antipolar orthorhombic (Pbca) Hf0.5Zr0.5O2 with K on 6.25% of the cation sites and compensating vacancies on 4.69% of the O sites, stress-free, one quasi-random Hf15Zr15K2O61 cell
functional: r2SCAN+rVV10
average effective coordination number of K: 6.3
average length of bonds to K: 2.590 angstrom
average effective coordination number of Hf: 6.6
average length of bonds to Hf: 2.122 angstrom
average effective coordination number of Zr: 6.4
average length of bonds to Zr: 2.136 angstrom